Calculated properties

Q: What does HISS give for Ir<sub>Ga</sub> in cubic GaP (net magnetization 1 μB (q = +1), 0 μB (q = 0)) (remark: the spin is unsure)?
A: The mass-weighted lattice relaxation ΔQ between the +1 and 0 charge states is 4.06 amu^½ Å and the ΔR<sub>max</sub> between charge states +1 and 0 is 0.18 angstrom.